First-principles data

Formula  Symmetry  Method  Largest magnitude of the magnetisation integrated over one Mn-centred atomic sphere [μ_B]
SrMn<sub>2</sub>(PO<sub>4</sub>)<sub>2</sub>  R-3, rhombohedral  HSE  4.22